Simulation summary

HSE06 on r2SCAN geometries gives an In atom (bonded to 5 O; 3.69 Å from the defect) (the higher in coupling of 2 such) at an O vacancy holding one H (charge -1; as H on metal; the missing O was bonded to 1 In and 3 Zn; nearest metals Zn at 1.5 Å, Zn at 1.7 Å, Zn at 1.8 Å, Zn at 2.6 Å and Zn at 2.9 Å) in amorphous In-Zn oxide (In:Zn = 1:3) (remark: such values missed their lab check, which had only other elements; a learned potential made the glass; metals trap two of the electrons, and in HSE06 such forms are almost never as stable as charge +1) a quadrupole coupling C_Q of ¹¹⁵In of 290 MHz.